{"compound": "KGd4O2N3", "space_group": "No. 166", "method": "r2SCAN meta-GGA", "formation energy from the elements [eV per atom]": -2.23}
{"compound": "Sc2W3O12", "space_group": "No. 177", "method": "r2SCAN meta-GGA", "formation energy from the elements [eV per atom]": -2.67, "experiment": "Sc2W3O12 (Pbcn): formation enthalpy = -4657 kJ/mol"}